Computed values

According to PBE, a sheet of Hf2Zr2S4TeSe3 has a me* of 0.35 m₀.

At the PBE level, Pb incorporated on the Li sublattice in ilmenite-type NbLiO3 in R-3 (1 in 8) shows a net magnetic moment of the simulation cell (spin only) of 1 Bohr magnetons and a max. atomic spin moment ms of 0.192 Bohr magnetons.

According to r²SCAN, In incorporated on the Cd sublattice (site 2 of 4) in Cd4S3Se in P3m1 (6.25% In) has a lattice parameter a of 4.223 Å, a unit-cell edge length c of 13.78 Å, an average nearest-neighbor distance at the 4-coordinate dopant site of 2.553 Å and a per-atom volume change ΔV/V0 of 1.102 %.

According to PBEsol, SnPb4Se5 in C2/m has a lattice parameter a of 7.434 Å, a b-axis lattice constant of 4.292 Å and a unit-cell edge length c of 17.71 Å.

According to HSE06@PBE, neutral interstitial F in monoclinic WZnO4 (24-atom cell) (remark: doubtful) has a calculated widest DOS gap near the Fermi level EF of 2.842 eV.

At the PET-MAD-S 1.6 (machine-learned potential) level, In2TlSbS4 in I-42m (remark: doubtful: the cell and its end members may not have kept one structure) shows a mixing energy relative to Tl3SbS4 and In3SbS4 in the I-43m structure of -1.796 meV atom⁻¹.

At the PBE+D3 level, a (10-10)-oriented surface of SiAl2 in P-3m1 (12.3 Å film) (remark: doubtful: it includes the strain energy of another functional's geometry) shows a surface energy σ of 1.15 J m-2.

At the optB86b-vdW level, In4As3P in Cm (remark: doubtful: it includes the strain energy of another functional's geometry) shows a mixing energy relative to InP and InAs in the P63mc structure of 4.931 meV atom⁻¹.

According to PBEsol, the (110) surface of rock-salt PbSe in Fm-3m (11.0 Å film) has an E_vac − EF of 4.49 eV.

At the PBE level, a (0001)-oriented surface of HfC in P63/mmc (7.0 Å film) shows a calculated band gap of 0.77 eV.

According to PBEsol, a neutral Hf antisite on the Al site (site 1 of 4) in ZrHfAl4C5 in R3m (33-atom cell) has an average DOS within approximately ±0.4 eV of the Fermi level of 0.139 states/eV per atom.

According to PBE, Si incorporated on the P sublattice (site 1 of 2) in Ga2In2P3Sb in Amm2 (8.33% Si) has a calculated energy gap between occupied and unoccupied states of 0.000 eV.

According to MACE-MPA-0 (machine-learned potential), In6ZrSr in P4/mmm has an E_form of -0.26 eV per atom.

At the r²SCAN level, a neutral Al vacancy in AlN (36-atom cell) (remark: doubtful) shows a max. atomic spin moment ms of 0.464 Bohr magnetons.

According to r²SCAN, ZnAg3 in P63/mmc has a lattice parameter a of 5.723 Å and a unit-cell edge length c of 4.649 Å.

At the PBEsol level, a (110)-oriented surface of V2CN in P4/mmm (6.2 Å film) shows an E_vac − EF of 4.08 eV.